Fe10Zn3Al3C2 in Pmm2 / PBE / formation energy: -0.11 eV/atom
CsYZnF6 in Imma / PBE / formation energy: -3.22 eV/atom
CuMn3Ti4 in Im-3m, no spin / r²SCAN / formation energy: -0.05 eV/atom
Fe2MgF6 in Cmmm / r2SCAN+U / formation energy: -2.97 eV/atom